tetragonal YbCoIn5 (space group P4/mmm) by HSE (remark: doubtful) => density of states within about 0.4 eV of the Fermi level 0.365 states/eV per atom
tetragonal YNbSn (space group P4/nmm) by optB88-vdW => density of states within about 0.4 eV of the Fermi level 0.840 states/eV per atom
orthorhombic Pt5Cu2Ga (space group Pbam), point defect Pd_Cu, site fraction 1/8 by SOGGA => density of states within about 0.4 eV of the Fermi level 0.697 states/eV per atom
Ni2AgZnF8 (space group Cmmm) by HSE (remark: not the ground state) => density of states within about 0.4 eV of the Fermi level 0.000 states/eV per atom, largest spin moment on one atom 1.782 μB
triclinic Pt2Au2Cu3 (space group P-1), neutral point defect Pt_Cu (next to 4 Au, 6 Cu and 2 Pt), 28-atom host supercell by HSE => density of states within about 0.4 eV of the Fermi level 0.294 states/eV per atom
monoclinic NbWS3Se (space group Pm), neutral point defect V_Nb, 36-atom host supercell by rVV10 => density of states within about 0.4 eV of the Fermi level 0.508 states/eV per atom
half-Heusler DyPdBi, point defect Ag_Pd, site fraction 1/8 by HSE (remark: doubtful: the cells may be in different spin or electronic states, so their differences needn't come from the stated change) => density of states within about 0.4 eV of the Fermi level 0.493 states/eV per atom, spin polarisation near the Fermi level -85.10 %, net spin moment of the cell 38.46 μB, largest spin moment on one atom 5.041 μB
Mo10Si5P (space group C2), neutral Si-on-Mo antisite (6-fold site), 32-atom cell by HSE => density of states within about 0.4 eV of the Fermi level 0.538 states/eV per atom
tetragonal Cs2TaClBr5 (space group I4mm) by r²SCAN => density of states within about 0.4 eV of the Fermi level 0.798 states/eV per atom
hexagonal CaNb6Sn6 (space group P6/mmm) by GGA-PBEsol => density of states within about 0.4 eV of the Fermi level 0.540 states/eV per atom
cubic ordered RuGe0.5Si0.5 (space group Fm-3m), point defect Fe_Ru, site fraction 1/16 by HSE => density of states within about 0.4 eV of the Fermi level 0.121 states/eV per atom
trigonal ZrPt3Se5Te3 (space group P3m1), point defect I_Se (site 5 of 5), site fraction 1/15 by TM => density of states within about 0.4 eV of the Fermi level 0.370 states/eV per atom
BaCuMnSe3 (space group Cmcm) by r²SCAN+rVV10 => density of states within about 0.4 eV of the Fermi level 0.478 states/eV per atom, spin polarisation near the Fermi level 70.29 %, largest spin moment on one atom 4.250 μB
La2Rh3ZnSi4 (space group P-4m2) by HSE => density of states within about 0.4 eV of the Fermi level 0.488 states/eV per atom
tetragonal PdAu2In (space group I-4m2), neutral point defect V_Au (site 2 of 2), 32-atom host supercell by HSE12s => density of states within about 0.4 eV of the Fermi level 0.270 states/eV per atom
η-Ti3N2, point defect C_N, site fraction 1/14 by HSE => density of states within about 0.4 eV of the Fermi level 0.320 states/eV per atom
tetragonal ordered Ba2.5Sr0.5Mg2 (space group P4/mmm), point defect Ca_Ba (4-fold site), site fraction 1/20 by GGA-PBEsol => density of states within about 0.4 eV of the Fermi level 1.066 states/eV per atom
monoclinic Pt2SnSb3 (space group Pm), neutral point defect V_Sb (site 3 of 3), 24-atom host supercell by HSE => density of states within about 0.4 eV of the Fermi level 0.314 states/eV per atom
W3As5Br (space group C2/m), close pair by HSE => density of states within about 0.4 eV of the Fermi level 0.326 states/eV per atom
tetragonal Nb4NiGa (space group P4/mcc), neutral point defect V_Nb, 24-atom host supercell by r²SCAN => density of states within about 0.4 eV of the Fermi level 0.864 states/eV per atom
rhombohedral In3GaPSb3 (space group R3m) by r²SCAN+SOC => density of states within about 0.4 eV of the Fermi level 0.039 states/eV per atom
hexagonal La5Sn3Br (space group P63/mcm), neutral point defect V_Sn, 36-atom host supercell by optPBE-vdW => density of states within about 0.4 eV of the Fermi level 0.932 states/eV per atom
tetragonal LaAuBi2 (space group P4/nmm), point defect Ag_Au, site fraction 1/8 by r²SCAN => density of states within about 0.4 eV of the Fermi level 0.361 states/eV per atom
Sc2NbZn (space group P4/mmm), neutral Sc-on-Nb antisite, 32-atom cell by mTASK => density of states within about 0.4 eV of the Fermi level 0.726 states/eV per atom